unsupported 12-cation-layer Hf0.5Zr0.5O2 (011) slab cleaved from the centrosymmetric orthorhombic Pbcn phase, bare slab with cations ordered in alternating Hf and Zr planes, Miller indices for a 4.9 × 5.7 × 5.2 Å cell by r2SCAN+rVV10 (remark: not checked against measurements) → spacing between cation layers 7 and 8 (counted from the face with the higher vacuum level) 1.902 Å, spacing between cation layers 8 and 9 (counted from the face with the higher vacuum level) 1.879 Å, spacing between cation layers 9 and 10 (counted from the face with the higher vacuum level) 2.002 Å, spacing between cation layers 10 and 11 (counted from the face with the higher vacuum level) 1.938 Å, spacing between cation layers 11 and 12 (counted from the face with the higher vacuum level) 1.563 Å